Calculated properties

According to r²SCAN, LuSF (R-3m) (at 300 K) has a phononic part of the thermal conductivity for heat flow along the crystallographic a axis of 5.6 W/(m·K), a lattice thermal conductivity κl in the b direction of 5.6 W/(m·K) and a lattice thermal conductivity along [001] of 6.0 W/(m·K).
According to r2SCAN + SOC, holes in CaCl2 (calcium dichloride) (P42/mnm, tetragonal) has a thermoelectric power at 900 K and a carrier density of 1e+18 cm⁻³ of 765 uV/K, a thermoelectric power at 900 K and a carrier density of 1e+19 cm⁻³ of 567 uV/K, a thermoelectric power at 900 K and a carrier density of 1e+20 cm⁻³ of 371 uV/K and a thermoelectric power at 900 K and a carrier density of 1e+21 cm⁻³ of 194 uV/K.
According to r2SCAN+U, quadruple perovskite TmCu3Fe4O12 (Im-3, cubic) has a formation energy from the elements of -1.61 eV per atom.
According to r²SCAN, TmZn2 (Imma, orthorhombic) has an rms displacement of Tm along the a axis at 298 K of 0.090 Å, an rms displacement of Tm along the b axis at 298 K of 0.080 Å, a √⟨u_c²⟩ of Tm at 298 K of 0.092 Å, an rms displacement of Zn along the a axis at 298 K of 0.082 Å, an rms displacement of Zn along the b axis at 298 K of 0.111 Å and a √⟨u_c²⟩ of Zn at 298 K of 0.084 Å.
According to r2SCAN+rVV10 and r2SCAN, AuInTe2 (I-42m, tetragonal) has a wavenumber of the most intense infrared band of 145 cm^-1, an integrated molar absorption coefficient of the strongest IR band of 191 km/mol, an infrared intensity sum of 307 km/mol and an ωLO,max of 195 cm^-1.
According to r2SCAN+rVV10, InOBr (indium oxide bromide) (Pmmn, orthorhombic) has an rms displacement of Br along the a axis at 298 K of 0.099 Å, an rms displacement of Br along the b axis at 298 K of 0.200 Å and a √⟨u_c²⟩ of Br at 298 K of 0.108 Å.
According to r²SCAN, DyTiO3Cl (C2/m) has a vibrational contribution to the free energy at 50 K of 60 meV per atom, a vibrational contribution to the free energy at 100 K of 58 meV per atom, a vibrational contribution to the free energy at 200 K of 47 meV per atom, a vibrational contribution to the free energy at 298 K of 28 meV per atom, a vibrational contribution to the free energy at 600 K of -68 meV per atom and a vibrational contribution to the free energy at 1000 K of -250 meV per atom.
According to HSE06 + SOC, electrons in LiHgPO4 (P-421m) has a thermoelectric power at room temperature and a carrier density of 1e+18 cm⁻³ of -390 uV/K, a thermoelectric power at room temperature and a carrier density of 1e+19 cm⁻³ of -200 uV/K and a thermoelectric power at room temperature and a carrier density of 1e+20 cm⁻³ of -63 uV/K.
At the r²SCAN level, MgTi4(PO4)6 (R-3) (at 300 K) shows a phononic part of the thermal conductivity for heat flow along the crystallographic a axis of 3.3 W/(m·K), a lattice thermal conductivity κl in the b direction of 3.3 W/(m·K) and a lattice thermal conductivity along [001] of 2.5 W/(m·K).
According to r²SCAN, Ba4Ir3O10 (P21/c, monoclinic) has a vibrational contribution to the free energy at 50 K of 53 meV per atom, a vibrational contribution to the free energy at 100 K of 50 meV per atom, a vibrational contribution to the free energy at 200 K of 35 meV per atom, a vibrational contribution to the free energy at 298 K of 13 meV per atom, a vibrational contribution to the free energy at 600 K of -95 meV per atom and a vibrational contribution to the free energy at 1000 K of -295 meV per atom.
According to r2SCAN + SOC, vacancy-ordered double perovskite cesium hexaiodoplatinate(IV) (remark: The undoped crystal's own electrons and holes change the coefficient by 10 μV/K or more up to 10¹⁹ per cm³ at 600 K and up to 10²⁰ at 900 K, and the second set's often at heavier doping and lower temperature too. Those values, of which some even have their sign reversed, hang on the gap, and on giving electrons and holes the same relaxation time. r2SCAN usually makes a gap too narrow. HSE06 gives these bands a gap of 1.04 eV) has an undoped Seebeck coefficient α at room temperature (scattering rate ∝ DOS) of -742 uV/K, an undoped Seebeck coefficient α at 600 K (scattering rate ∝ DOS) of -431 uV/K and an undoped Seebeck coefficient α at 900 K (scattering rate ∝ DOS) of -312 uV/K.
According to r²SCAN, UBC (uranium boron carbide) (Cmcm, orthorhombic) has a DOS at the Fermi level (SOC included) of 0.86 per eV per atom.
According to r²SCAN, Ba2AgSbO6 (I4/m) has a mean on-site interatomic force constant (IFC) for Ag of 316 N/m, a mean on-site interatomic force constant (IFC) for Ba of 99 N/m, a mean on-site interatomic force constant (IFC) for Sb of 485 N/m and a mean on-site interatomic force constant (IFC) for O of 156 N/m.
At the r2SCAN+rVV10 level, AsP5 (Cm, monoclinic) (temperature: 300 K) shows a third-order force as a percentage of the second-order force for classical thermal displacements of 14, a four-phonon share of heat-carrying phonon scattering in per cent of 8 and a percentage contribution of tunneling to thermal conductivity of 0.00.
At the r²SCAN level, ZnTiNb2O8 (P2) (at 300 K) shows a frequency ω at which the normalized cumulative κL of 100 nm grains reaches 50% of 83 cm^-1 and a frequency ω at which the normalized cumulative κL of 100 nm grains reaches 90% of 276 cm^-1.
At the PBEsol + SOC level, CaAu4Cd2 (I4/mmm) shows an energy below which phonons contribute half of the electrical resistivity at 77 K of 7.2 meV.
At the HSE06 + SOC level, holes in S4I2O15 (P1, triclinic) (remark: The holes are so heavy that they may hop rather than move in bands, which the calculation assumes) shows a thermoelectric power at 600 K and a carrier density of 1e+18 cm⁻³ of 714 uV/K, a thermoelectric power at 600 K and a carrier density of 1e+19 cm⁻³ of 515 uV/K, a thermoelectric power at 600 K and a carrier density of 1e+20 cm⁻³ of 317 uV/K and a thermoelectric power at 600 K and a carrier density of 1e+21 cm⁻³ of 119 uV/K.
At the HSE06 + SOC level, conduction electrons in CaNb2F12 (C2, monoclinic) (remark: The electrons are so heavy that they may hop rather than move in bands, which the calculation assumes) shows a thermoelectric power at room temperature and a carrier density of 1e+18 cm⁻³ of -790 uV/K, a thermoelectric power at room temperature and a carrier density of 1e+19 cm⁻³ of -592 uV/K, a thermoelectric power at room temperature and a carrier density of 1e+20 cm⁻³ of -393 uV/K and a thermoelectric power at room temperature and a carrier density of 1e+21 cm⁻³ of -192 uV/K.
At the HSE06 + SOC level, AgTaS3 (Cmcm, orthorhombic) shows a thermoelectric power of the undoped crystal at room temperature of 65 uV/K, a thermoelectric power of the undoped crystal at 600 K of 53 uV/K and a thermoelectric power of the undoped crystal at 900 K of 48 uV/K.
At the r2SCAN and r2SCAN+rVV10 level, Ti(N3)Cl3 (titanium azide trichloride) (P-1, triclinic) shows a static εr of 5.9.
According to r2SCAN+rVV10, SnGeOF2 (C2/m) (at 300 K) has a third-order force as a percentage of the second-order force for classical thermal displacements of 19, a four-phonon share of heat-carrying phonon scattering in per cent of 21 and a percentage contribution of tunneling to thermal conductivity of 17.
At the HSE06 level, holes in β-YF3-type samarium trifluoride (remark: The holes are so heavy that they may hop rather than move in bands, which the calculation assumes) shows a highest power factor normalised by the relaxation time at room temperature of 16 ×10¹⁰ W/(m K² s), a highest power factor normalised by the relaxation time at 600 K of 17 ×10¹⁰ W/(m K² s) and a highest power factor normalised by the relaxation time at 900 K of 18 ×10¹⁰ W/(m K² s).
At the r²SCAN level, Sr6YRh(BO3)6 (R-3) (at 300 K) shows a lattice heat conductivity of 2.2 W/(m·K), a lattice thermal conductivity κ_pure of isotopically pure material of 2.2 W/(m·K), a polycrystalline lattice thermal conductivity (100 nm grain size) of 1.8 W/(m·K), a phonon thermal diffusivity Dph of 0.96 mm²/s, a volumetric specific heat at constant volume of 2.28 MJ/(m³ K) and a mode-heat-capacity-weighted average anharmonic linewidth as a percentage of frequency of 2.4.
According to r2SCAN+U and HSE06, Ni2InSbO6 (R3, rhombohedral) (remark: signs depend on the cell's orientation) has a piezo constant e11 of -0.25 C m⁻², a piezo constant e14 of 0.02 C m⁻², a piezo constant e15 of 0.27 C m⁻², a piezo constant e22 of 0.15 C m⁻², a piezo constant e31 of 0.01 C m⁻² and a piezo constant e33 of -0.51 C m⁻².
According to r²SCAN, Ti4P3 (I-43d, cubic) has a Tc using a Morel–Anderson pseudopotential μ* of 0.10 of 6.1 K and a Tc using a Morel–Anderson pseudopotential μ* of 0.16 of 2.6 K.
At the r²SCAN level, Li6O(PO4)Br (F-43m) shows a static εr of 9.4.
According to HSE06, CaIrSiO6 (P-31c, trigonal) has a high-frequency dielectric constant of 5.33, a refractive index of 2.31, a refractive index anisotropy (Δn) of 0.590, a below-gap reflectance of 0.156 and an electronic polarisability of 14.9 Å³ per formula unit.
According to r2SCAN+rVV10, Ba2GaSbO (P21/m, monoclinic) has a Ba phonon band center of 86 cm^-1, a Ga phonon band center of 143 cm^-1, a Sb phonon band center of 95 cm^-1 and an O phonon band center of 321 cm^-1.
At the r2SCAN and r2SCAN+rVV10 level, SrSn3S4 (Pm, monoclinic) shows an ωLO,max of 313 cm^-1.
At the r²SCAN level, α-lithium iodate shows a peak electromechanical coupling k² of the shear thickness mode of 43.0 %, a largest effective e31 of a substrate-clamped film of 0.65 C m⁻² and a maximum harvesting FOM (e31,f)²/(ε_0ε_r) of 5.6 GPa.
According to r²SCAN, In4SnS8 (R3m) has a dNN(In–S) of 2.47 Å and a dNN(Sn–S) of 2.50 Å.
According to HSE06 + SOC, In3AlSb4 (I-42m) has an intrinsic a-axis thermopower at 600 K of -400 uV/K, an intrinsic a-axis thermopower at 900 K of -282 uV/K, an intrinsic Seebeck coefficient along the c axis at 600 K of -380 uV/K and an intrinsic Seebeck coefficient along the c axis at 900 K of -252 uV/K.